{"formula": "PbCl₂F", "sg": "I4/mmm", "xc": "vdW-DF", "remark": "doubtful: the cell and its end members may not have kept one structure", "mixing energy relative to PbF₃ and PbCl₃ in the Fm3̄m structure [meV per atom]": -24.33}